DFT results

crystal	symmetry	case	method	remark	result
cubic ZnSe	-	magnesium substitutional on zinc (MgZn)	DD-RSH-CAM	-	d_NN(Mg–Se) at q = 0 2.51 Å; Δr(Mg) from the lattice site, q = 0 0.02 Å
substitutional Mg on the Sn site in freestanding 1T-SnSe2 monolayer	-	-	HSE	r2SCAN+rVV10 and HSE06 give different structures; such sites, shapes and spins missed their lab check	minimum Mg–Se distance for defect charge -1 2.66 Å; Bader charge on Mg (q = -1) 1.65 e
monoclinic As2Se3	P21/c, #14	interstitial magnesium (Mg_i)	r2SCAN+rVV10	-	d_NN(Mg–Se) at q = +2 2.65 Å; d_NN(Mg–Se) at q = +1 2.66 Å; d_NN(Mg–Se) at q = 0 2.57 Å
α-GeSe	Pnma	Mg on Ge's site	HSE	-	d_NN(Mg–Se) at q = 0 2.58 Å; Δr(Mg) from the lattice site, q = 0 0.47 Å